When neutral V_Hf (site 2 of 2) in rhombohedral BaHf₄S₈ [No. 166] (26-atom cell, from the pure elements) is calculated with HSE06 hybrid DFT (remark: doubtful: it includes the strain energy of another functional's geometry), the defect formation energy is 5.90 eV.

When neutral Hf_Ni in tetragonal Hf₄NiAl [No. 97] (24-atom cell, from the pure elements) is calculated with LAK (remark: doubtful: it includes the strain energy of another functional's geometry), the defect formation energy is 2.19 eV.

When neutral Hᵢ in rhombohedral La₈As₃PSe₄ [No. 166] (32-atom cell, from the pure elements) is calculated with DFT-LDA (remark: doubtful: it includes the strain energy of another functional's geometry), the defect formation energy is -0.24 eV.

When neutral V_O in rhombohedral SrNbO₃ [No. 167] (40-atom cell, from the pure elements) is calculated with MACE-MPA-0 (machine-learned potential), the defect formation energy is 5.59 eV.

We ran BEEF-vdW on neutral V_Sc (next to 3 Co, 4 Pd, 6 Sc and 1 Zn) in rhombohedral Sc₄CoPd₂Zn [No. 166] (32-atom cell, from the pure elements) (remark: doubtful: it includes the strain energy of another functional's geometry) and found that its defect formation energy is 1.27 eV.

We ran HSE06 hybrid DFT on neutral V_Cu in orthorhombic KThCuS₃ [No. 63] (36-atom cell, from the pure elements) (remark: doubtful: it includes the strain energy of another functional's geometry) and found that its defect formation energy is 2.14 eV.

We ran OFR2 on neutral Nb_Mo in rhombohedral Ti₄NbMo₃C₄ [No. 160] (24-atom cell, from the pure elements) (remark: doubtful: it includes the strain energy of another functional's geometry) and found that its defect formation energy is -0.58 eV.

When a neutral In-on-Ga antisite (site 4 of 4) in In3Ga4P3As4 [R3m] (42-atom cell, from the pure elements) is calculated with r2SCAN+D3(BJ) (remark: doubtful: it includes the strain energy of another functional's geometry), the defect formation energy is 0.15 eV.